First-principles data

C3H10N2O2 in Pna2_1
functional: r2SCAN with spin–orbit coupling
valence spin splitting: 0.00 meV
conduction spin splitting: 0.00 meV

Gd7CoI12 in P1
functional: r2SCAN+rVV10
bulk over shear modulus: 1.70
longitudinal sound speed: 2.63 km/s
transverse sound speed: 1.51 km/s
mean sound speed: 1.68 km/s
Debye temperature: 151 K
minimum lattice thermal conductivity: 0.29 W/(m K)

RhBO3 in R-3c
functional: r2SCAN
bulk modulus: 231 GPa

LaY2Ir7Cu2 in R-3m
functional: r2SCAN
field gradient Vzz (Cu): -5.51 ×10²¹ V/m²
field gradient's asymmetry (Cu): 0.00
quadrupole coupling size (Cu): 29.3 MHz
highest NQR line (Cu): 14.6 MHz

Ba7Ge(BO3)6 in R-3
functional: r2SCAN
electrons per atom (filled shells, B 2p): 1.1
band centre from the valence band top (filled shells, B 2p): -3.88 eV
electrons per atom (filled shells, O 2p): 5.1
band centre from the valence band top (filled shells, O 2p): -2.30 eV

NiHI3 in P-1
functional: r2SCAN+U+rVV10
energy above hull: 41 meV/atom
density: 5.18 g/cm³
formation energy with spin-orbit coupling: -0.115 eV/atom

AuGaTe in P2_1/c
functional: r2SCAN+rVV10
mean Bader charge (Au): -0.49 e
mean Bader charge (Ga): 0.74 e
mean Bader charge (Te): -0.25 e

BaAlSn3 in Cmcm
functional: r2SCAN
formation energy: -0.38 eV per atom

monoclinic Ba2CoSi2O7
functional: r2SCAN+U
mean Bader charge (Ba): 1.65 e
mean Bader charge (Co): 1.37 e
mean Bader charge (Si): 3.30 e
mean Bader charge (O): -1.61 e

Na3Sc3UTe8 in R-3m
functional: r2SCAN+rVV10
formation energy: -1.30 eV per atom

SrZnCl4 in I4_1/a
functional: r2SCAN+rVV10
bulk modulus: 40 GPa

Cu2InBSe4 in I-4
functional: HSE06
calculated band gap: 1.72 eV

Y3IrSn2 in Pnma
functional: r2SCAN
mean Bader charge (Y): 1.62 e
mean Bader charge (Ir): -2.02 e
mean Bader charge (Sn): -1.42 e

NiAu2Sb6 in P-31m
functional: r2SCAN+rVV10
plasma frequency: 4.65 eV
rms Fermi velocity: 7.31 ×10⁵ m/s
resistivity times mean free path: 17.6 ×10⁻¹⁶ Ω m²
lowest plasma frequency: 4.34 eV
highest plasma frequency: 4.79 eV
resistivity times mean free path along best axis: 16.5 ×10⁻¹⁶ Ω m²

BaNi12B6 in R-3m
functional: r2SCAN
interband ε2 (3 eV): 11
interband ε2 (5 eV): 6.7

Rb2AlU3O12 in R-3m
functional: r2SCAN
volume: 17.1 Å³ per atom

CaNiPtGe2 in I-4m2
functional: r2SCAN
electrons per atom (filled shells, Ni 3d): 8.9
band centre from the Fermi level (filled shells, Ni 3d): -1.90 eV
electrons per atom (filled shells, Pt 5d): 9.1
band centre from the Fermi level (filled shells, Pt 5d): -4.14 eV
electrons per atom (filled shells, Ge 4s): 1.5
band centre from the Fermi level (filled shells, Ge 4s): -9.33 eV

BaZnAlGe2 in I-4m2
functional: r2SCAN
field gradient Vzz (Ge): 4.81 ×10²¹ V/m²
field gradient's asymmetry (Ge): 0.29
quadrupole coupling size (Ge): 22.8 MHz
highest NQR line (Ge): 3.78 MHz

Eu2VO4(CO3) in P-1
functional: r2SCAN
nearest neighbours (C–O): 1.28 Å
nearest neighbours (V–O): 1.68 Å
nearest neighbours (Eu–O): 2.41 Å

Ba4GeN4 in P-1
functional: r2SCAN
bulk modulus: 57 GPa

Ba2SrY2Cu2PtO10 in C2/m
functional: r2SCAN+U
Neel temperature: 4.9 K
mean field temperature: 10 K
Curie Weiss temperature: -11 K
magnon bandwidth: 5.9 meV
fastest magnon speed: 3.4 km/s

CaPd2Ag10 in Fmmm
functional: r2SCAN
interband ε2 (0.5 eV): 91
interband ε2 (0.75 eV): 51
interband ε2 (1 eV): 22
interband ε2 (1.25 eV): 13
interband ε2 (1.5 eV): 11
interband ε2 (2 eV): 7.2

AgUI6 in P-31m
functional: r2SCAN+rVV10 shifted to the HSE06 gap
refractive index at long wavelengths: 2.40
electronic permittivity: 5.76
refractive index at 589 nm: 2.51
birefringence at long wavelengths: 0.121
birefringence at 589 nm: 0.362
onset of direct absorption at 1 per μm: 1.58 eV

C4H6FeO6 in P2_12_12_1
functional: r2SCAN+U+rVV10
electrons per atom (filled shells, O 2p): 4.8
band centre from the valence band top (filled shells, O 2p): -5.20 eV